[PBEsol on r²SCAN+rVV10 geometries] perovskite-phase BaTiO₃ with Sc occupying 1 of the Ti sites and F occupying 1 of the O sites in 8 formula units, most favorable arrangement found, cell and ions relaxed, space group Cm (No. 8), referred to pseudo-cubic axes a ≤ b ≤ c (remark: not checked against measurements): average Born effective charge of F along the a axis = -1.42 e, bb component of the Born effective charge tensor averaged over F sites = -1.42 e, mean fluorine Born dynamical charge along c = -2.32 e